CrV2P3O12 (space group C2/c, no. 15); r²SCAN+U; formation energy relative to the convex hull: 60 meV/atom; theoretical density: 3.44 g/cm³